DFT results

We ran PBE0-D3(BJ)//ωB97X-D3(BJ) on gaseous WHCl4⁻ (triplet, anion of: tetrachlorohydridotungsten) (remark: the singlet is spin-contaminated, so the true gap is probably about twice this) and found that its electronic energy of the singlet relative to the triplet is 0.36 eV.